gas-phase reaction HfCl3(OEt) → HfHCl3 + MeCHO by PBE0-D3(BJ) (remark: not checked against measurements) -> reaction enthalpy at 298 K 270.6 kJ/mol, reaction entropy at 298 K and 1 bar 161 J/(mol K)
the gas-phase reaction InI3 + HF → InFI2 + HI by ωB97M-V//PBE0-D3(BJ) (remark: not checked against measurements) -> reaction enthalpy at 298 K 79.5 kJ/mol, Gibbs energy of reaction at 298 K and 1 bar 74 kJ/mol, Gibbs energy of reaction at 500 K and 1 bar 69 kJ/mol, Gibbs energy of reaction at 700 K and 1 bar 64 kJ/mol